With transition-state theory on r2SCAN+rVV10 (no better than guessing on published processes), we obtain for the initial uptake of MoOCl4 after the inhibitor (dimethylamino)trimethylsilane (100 Pa; a layer with a one-molecule gap in each cell wherever it stays) on clean Mo(110) surface versus an a-SiO2 surface with 4.1 OH groups per nm² (P_prec = 10 Pa) (remark: this method missed its lab check on sticking probabilities; first steps on ideal surfaces, not a film's selectivity; one patch of a glass that a learned potential made; the slab has a lower form; this approach missed its lab check on selectivity; uptake on Mo(110) may be too high) a lg of the substrate-to-substrate uptake rate ratio, Mo(110) divided by SiO2, T = 250 °C of 7.3.